PtI2 in P41212; r2SCAN+rVV10; average volume per atom: 32 Å^3/atom
LiBePO4 in R3; r2SCAN0; ΔHf: -2.8 eV per atom
BeFe(BF4)F3 in P1; r2SCAN+U (remark: the magnetic order is undecided); maximum magnetic moment on an individual atom: 3.43 Bohr magnetons; saturation magnetisation μ_0M_s: 0.34 T; energetic preference for ferromagnetism over the lowest-lying alternative ordering: 0.0 meV per magnetic atom
Cs3Sb in P63/mmc; GGA-PBE; net spin moment: 0.0 μB/atom
Cs2Sr9Te9 in I4/mmm, no spin; r2SCAN+rVV10; ρ: 4.23 g/cm³; crystal binding energy relative to isolated atoms: 3.88 eV per atom; total density of states (TDOS) at EF: 0.252 per eV per atom
LaEr3S6 in P21/m; r²SCAN; ρ: 5.90 g/cm³; decomposition energy (negative if stable): -10 meV per atom
Ba3Cr2O8 in C2; r2SCAN+U+rVV10; ρ: 5.33 g/cm³; decomposition energy (negative if stable): -58 meV per atom [observed: Ba3Cr2O8 (hexagonal, R-3m): density 5.25 g/cm³ (298 K)]
(S4)(AsF6)2 in P-1; r2SCAN+D4; average volume per atom: 15 Å^3/atom
CsGeCl3 in Pm; HSEsol; calculated E_gap: 4.7 eV
Li2CuVS4 in I-4; DD-RSH-CAM with spin-orbit coupling; calculated E_gap: 2.2 eV
ordered SmMg1.5Cd0.5 in P-3m1; r²SCAN; ρ: 5.20 g/cm³; decomposition energy (negative if stable): 24 meV per atom; total density of states (TDOS) at EF: 0.75 per eV per atom
BaFeO4 in Pnma; r2SCANh; calculated minimum vertical gap between the valence and conduction bands: 2.90 eV; ρ: 4.71 g/cm³
CaCrRhO4 in Imma; r2SCAN+U (remark: the magnetic order is undecided); maximum magnetic moment on an individual atom: 2.47 Bohr magnetons; saturation magnetisation μ_0M_s: 0.42 T; energetic preference for ferromagnetism over the lowest-lying alternative ordering: 0.0 meV per magnetic atom
BaAg2SiS4 in I222; r2SCAN+rVV10; ρ: 4.67 g/cm³; decomposition energy (negative if stable): -25 meV per atom; crystal binding energy relative to isolated atoms: 4.28 eV per atom
Mg2AlSi2N5 in Cmc21, no spin; r²SCAN; ρ: 3.17 g/cm³; crystal binding energy relative to isolated atoms: 5.38 eV per atom
PbEuTe2 in P4/mmm; r2SCAN+rVV10; maximum magnetic moment on an individual atom: 6.89 Bohr magnetons; saturation magnetisation μ_0M_s: 0.00 T; energetic preference for ferromagnetism over the lowest-lying alternative ordering: -5 meV per magnetic atom
LaCuSe2 in P21/c; GGA-PBE; ρ: 6.35 g/cm³; crystal binding energy relative to isolated atoms: 4.58 eV per atom [observed: density 6.65 g/cm³ (monoclinic, X-ray)]
LaVO4 in I41/a; GGA-PBE; ρ: 5.13 g/cm³; decomposition energy (negative if stable): 45 meV per atom; crystal binding energy relative to isolated atoms: 6.70 eV per atom
W2Ni3Si in R-3m; GGA-PBE; average volume per atom: 12 Å^3/atom
KBOS in Ima2; HSE; calculated minimum vertical gap between the valence and conduction bands: 4.20 eV
Na2MgSiO4 in Pc; HSE; calculated E_gap: 5.6 eV
BaTh2O2N2 in R-3m; HSE; calculated minimum vertical gap between the valence and conduction bands: 2.88 eV
La5Ni2Te2 in Cmcm; GGA-PBE; ΔHf: -0.8 eV per atom
Tm3Sc4S8 in P4/mmm; GGA-PBE (remark: 4f moments left out); net spin moment: 0.0 μB/atom
Mn2Nb2O9 in C2/m; r2SCAN+U; calculated E_gap: 2.4 eV
Ga2GeSe in P-4m2; r²SCAN; ΔHf: -0.3 eV per atom
LaMgPdHg in Cmc21; GGA-PBE; net spin moment: 0.0 μB/atom
B2SeS2 in R32; r2SCAN+rVV10; net spin moment: 0.0 μB/atom
Re2FeCoSi2 in Ama2; r²SCAN; ΔHf: -0.2 eV per atom
Li2SrSiO4 in I-42m; GGA-PBE; ΔHf: -2.7 eV per atom
CoPtO3 in C2/m; r2SCAN+U; net spin moment: 0.0 μB/atom
RhO2H in Pnnm; r²SCAN; calculated minimum vertical gap between the valence and conduction bands: 1.73 eV